crystal  case  functional  remark  thermodynamic threshold (T = 0 K) [eV]
gas-phase electron-impact dissociative ionization MoFCl4 + e⁻ → F⁺ + MoCl4 + 2e⁻  -  ωB97M-V//ωB97X-D3(BJ)  not checked against measurements  20.63
gas-phase dissociative ionization e⁻ + Rh(OMe) → Rh + OCH3⁺ (rearranged) + 2 e⁻  -  r2SCAN-D4//ωB97X-D3(BJ)  not checked against measurements; a ground state's spin is unsure; an atom's spin-orbit lowering may be too small  9.96
electron-attachment-induced fragmentation of vapor-phase BCl2(OH2) into BCl(OH2)⁻ and neutral Cl  -  PBE0-D3(BJ)//ωB97X-D3(BJ)  not checked against measurements  3.43
dissociative electron ionisation of isolated MoO2Cl2(AsH3) (products: MoO2Cl2, AsH3⁺, 2 e⁻)  -  ωB97M-V//ωB97X-D3(BJ)  not checked against measurements  9.75
the gas-phase dissociative electron attachment e⁻ + MoCl4(OH) → MoCl4 + OH⁻  -  B2GP-PLYP-D3(BJ)//ωB97X-D3(BJ)  not checked against measurements  0.88
the gas-phase dissociative electron attachment e⁻ + Si(OMe)3(OiPr) → Si(OMe)2(OiPr)⁻ + OCH3  -  r2SCAN-D4//ωB97X-D3(BJ)  not checked against measurements  3.70
gas-phase EI fragmentation BI2 + e⁻ → [BI]⁺ + I + 2e⁻  -  ωB97M-V//ωB97X-D3(BJ)  not checked against measurements  11.26
Cl⁻ + BCl⁺ ion-pair channel of gas-phase BCl2 under electron impact  -  CCSD(T)//ωB97X-D3(BJ)  not checked against measurements  9.76
gas-phase EI fragmentation SnClI2 + e⁻ → [SnClI]⁺ + I + 2e⁻  -  B2GP-PLYP-D3(BJ)//ωB97X-D3(BJ)  not checked against measurements  10.08
the gas-phase dissociative ionization e⁻ + Sb(SiMe3) → Sb⁺ + SiMe3 + 2 e⁻  -  B2GP-PLYP-D3(BJ)//ωB97X-D3(BJ)  not checked against measurements; an atom's spin-orbit lowering may be too small  10.93
gas-phase dissociative electron attachment e⁻ + SiH2(SMe) → SiH2 + SMe⁻  -  B2GP-PLYP-D3(BJ)//ωB97X-D3(BJ)  not checked against measurements  1.04
Br⁻ + Mn(CO)⁺ ion-pair channel of gas-phase MnBr(CO) under electron impact  -  PBE0-D3(BJ)//ωB97X-D3(BJ)  not checked against measurements  7.25
the gas-phase dissociative electron attachment e⁻ + SOCl2 → SCl2⁻ + O  -  B2GP-PLYP-D3(BJ)//ωB97X-D3(BJ)  not checked against measurements  2.23
gas-phase EI fragmentation ScCl2I + e⁻ → [ScCl2]⁺ + I + 2e⁻  -  CCSD(T)//ωB97X-D3(BJ)  not checked against measurements  10.85
the gas-phase ion-pair formation e⁻ + Se(NMe2)(OH) → Se(NMe2)⁺ + OH⁻ + e⁻  -  ωB97M-V//ωB97X-D3(BJ)  not checked against measurements  8.62
gas-phase dissociative electron attachment e⁻ + HfCp2Cl → HfCpCl + Cp⁻  -  r2SCAN-D4//ωB97X-D3(BJ)  not checked against measurements; a ground state's spin is unsure  2.80
the gas-phase dissociative ionization e⁻ + NEt2 → CH3CHNCH2CH3⁺ + H + 2 e⁻  parent molecule: diethylaminyl radical  CCSD(T)//ωB97X-D3(BJ)  not checked against measurements  9.88
gas-phase dissociative ionization e⁻ + S(OH)(OiPr) → S(OiPr)⁺ + OH + 2 e⁻  -  B2GP-PLYP-D3(BJ)//ωB97X-D3(BJ)  not checked against measurements  11.31
the gas-phase dissociative electron attachment e⁻ + TeI3 → TeI2 + I⁻  -  PBE0-D3(BJ)//ωB97X-D3(BJ)  not checked against measurements  -2.15
the gas-phase ion-pair formation e⁻ + CHF2O → COF2⁺ + H⁻ + e⁻  parent molecule: difluoromethoxy radical  ωB97M-V//ωB97X-D3(BJ)  not checked against measurements  12.26
dissociative electron attachment to gas-phase SnOBr2 yielding Br⁻ and SnOBr  -  ωB97M-V//ωB97X-D3(BJ)  not checked against measurements  -1.06
gas-phase EI fragmentation TeO2Br + e⁻ → [TeO2]⁺ + Br + 2e⁻  -  ωB97M-V//ωB97X-D3(BJ)  not checked against measurements  11.38
NH2⁻ formation from gaseous SnH3(NH2) by electron-induced ion-pair dissociation, leaving SnH3⁺  -  CCSD(T)//ωB97X-D3(BJ)  not checked against measurements  10.05
gas-phase ion-pair formation e⁻ + Co(C2Me2)(CO)(NO) → Co(C2Me2)(CO)⁺ + NO⁻ + e⁻  C2Me2: 2-butyne  B2GP-PLYP-D3(BJ)//ωB97X-D3(BJ)  not checked against measurements  7.70